Calculated properties

At the GGA-PBEsol level, tetragonal ZrTaCoSi2 (I-4m2) shows a N(E) within ~0.2 eV of EF of 0.716 states/eV per atom, a spin polarization P close to the Fermi level of -1.39 % and a max. atomic spin moment ms of 1.030 μ_B. At the PBEsol+SOC level, tetragonal SrCo2SiGe (I4mm) shows a N(E) within ~0.2 eV of EF of 0.452 states/eV per atom. According to TASK, monoclinic Ta2IrAl5 (C2/m) (+3.6% uniaxial strain along [010]) has a N(E) within ~0.2 eV of EF of 0.447 states/eV per atom. According to r²SCAN, tetragonal WB (-0.5% biaxial strain in the (110) plane) has a N(E) within ~0.2 eV of EF of 0.276 states/eV per atom, an elastic strain energy of 1.290 meV atom⁻¹ and a direction-averaged in-plane stress σip (positive for tension) of -3.954 GPa. At the r²SCAN level, orthorhombic Sc4P3S (Cmmm) (+1.6% biaxial strain in the (100) plane) shows a N(E) within ~0.2 eV of EF of 0.220 states/eV per atom, an elastic strain energy of 6.421 meV atom⁻¹ and a direction-averaged in-plane stress σip (positive for tension) of 3.359 GPa. At the GGA-PBEsol level, Mg3PdGa2Al3 (P-62m) (remark: doubtful) shows a N(E) within ~0.2 eV of EF of 0.340 states/eV per atom. At the HSE06 level, Co2Pd2Pt (I4mm) shows a N(E) within ~0.2 eV of EF of 0.421 states/eV per atom, a spin polarization P close to the Fermi level of -40.49 % and a max. atomic spin moment ms of 2.224 μ_B. At the r²SCAN level, cubic Mg2Pd6B (Fm-3m) (+3% uniaxial strain along [110], other dimensions held) shows a N(E) within ~0.2 eV of EF of 0.283 states/eV per atom, an elastic strain energy of 8.650 meV atom⁻¹ and a σ (uniaxial, tension positive) of 6.148 GPa. According to rev-vdW-DF2, TiFeIr6 (P-6m2) (remark: not the ground state) has a N(E) within ~0.2 eV of EF of 0.817 states/eV per atom, a spin polarization P close to the Fermi level of 30.74 % and a max. atomic spin moment ms of 2.166 μ_B. At the vdW-DF2 level, tetragonal Sc2Ir (I4/mcm) shows a N(E) within ~0.2 eV of EF of 1.284 states/eV per atom. According to GGA-PBEsol, tetragonal V4Mo3Fe (P4/mmm) has a N(E) within ~0.2 eV of EF of 0.688 states/eV per atom, a spin polarization P close to the Fermi level of 13.19 % and a max. atomic spin moment ms of 1.097 μ_B. At the GGA-PBEsol level, Zr2BAs (Cmcm) shows a N(E) within ~0.2 eV of EF of 0.399 states/eV per atom, a Hill shear modulus of 95.98 GPa, a Young's modulus (Voigt–Reuss–Hill average) of 234.3 GPa, a polycrystalline Poisson's ratio ν (Hill average) of 0.221, a longitudinal wave velocity of the polycrystalline aggregate of 6.264 km/s and a transverse wave speed cT in a polycrystalline solid of 3.749 km/s. According to LDA, CrPd5P (P4/mmm) has a N(E) within ~0.2 eV of EF of 0.757 states/eV per atom, a spin polarization P close to the Fermi level of 81.60 %, a max. atomic spin moment ms of 2.817 μ_B, an E_MCA (positive: easy axis, negative: easy plane) of -0.013 meV atom⁻¹, a MAE per unit volume (positive for easy-axis anisotropy) of -0.143 MJ/m³ and a mL (most magnetic element) of 0.008 μ_B. At the r²SCAN level, tetragonal Sc5Bi4S (I4/mmm) shows a N(E) within ~0.2 eV of EF of 0.278 states/eV per atom. At the LDA level, cubic MoCoIrGe (F-43m) shows a N(E) within ~0.2 eV of EF of 0.754 states/eV per atom and an average vF of 2.322 10⁵ m/s. At the HSE06 level, tetragonal NiCo6Ag (P4/mmm) (at 9 GPa) shows a N(E) within ~0.2 eV of EF of 0.362 states/eV per atom, a spin polarization P close to the Fermi level of -49.19 % and a max. atomic spin moment ms of 2.128 μ_B. At the GGA-PBEsol level, tetragonal FeCo2Sn (P4/mmm) shows a N(E) within ~0.2 eV of EF of 0.909 states/eV per atom, an average vF of 2.493 10⁵ m/s, a spin polarization P close to the Fermi level of -56.89 %, a Hill shear modulus of 65.04 GPa, a Young's modulus (Voigt–Reuss–Hill average) of 173.4 GPa and a C11 of 270.2 GPa. At the r²SCAN level, IrPtPdSi3 (P4mm) (at 20 GPa) shows a N(E) within ~0.2 eV of EF of 0.495 states/eV per atom. According to GGA-PBEsol, tetragonal Hf2Sn (I4/mcm) (remark: doubtful) has a N(E) within ~0.2 eV of EF of 0.343 states/eV per atom. At the LDA level, orthorhombic Sr4Sn3Si (Pmm2) shows a N(E) within ~0.2 eV of EF of 0.421 states/eV per atom. According to TPSS, rhombohedral La5As4Bi (R-3m) has a N(E) within ~0.2 eV of EF of 0.171 states/eV per atom. At the r²SCAN level, SrLa2TaO6 (R-3) (on the lattice of SrLa2RuO6) shows a N(E) within ~0.2 eV of EF of 0.471 states/eV per atom. At the GGA-PBEsol level, YPd4Cu2In (R-3m) (remark: doubtful) shows a N(E) within ~0.2 eV of EF of 0.468 states/eV per atom. According to r²SCAN, In3LaAs2 (P-3m1) (on the lattice of Li3LaAs2) has a N(E) within ~0.2 eV of EF of 0.523 states/eV per atom.